Simulation summary

[r2SCAN] β-BaZrF6: εp of occupied Ba states = -8.22 eV